Simulation summary

- Mo₃WTa [Cm, No. 8], (010) surface plane, 8.9 Å thick: r2SCAN E_vac − EF 4.62 eV
- PtTiSi₂ [Pmn2₁, No. 31], (100) surface plane, 8.0 Å thick: r2SCAN E_vac − EF 4.42 eV
- YB2C2 [I4/mcm], (101) surface, 12.7 Å film: TASK E_vac − EF 2.46 eV
- CaCu3 [R-3m], (11-20) surface, 6.2 Å film: optB88-vdW E_vac − EF 3.71 eV